Computed values

Within DFT (r2SCAN), KTaN2 (R3, no. 146) is found to have a bulk modulus of 30 GPa.